* wurtzite GaN (P63mc), Be on Ga's site next to Mn on Ga's site, charge +1, spin 1, about Cs symmetry, nucleus: Ga with 4 N at 1.92 to 2.02 Å, 3.16 Å from the atom with the most spin, mean of 2 alike: HSE06 nuclear quadrupole coupling constant (NQCC) of gallium-69 26.3 MHz, nuclear quadrupole coupling asymmetry η 0.20, Voronoi spin population of the atom 0.010 electrons, s-orbital spin population in the atom's PAW sphere 0.004 electrons, local p-channel spin population (PAW-sphere projection) 0.007 electrons, d-orbital spin population in the atom's PAW sphere -0.001 electrons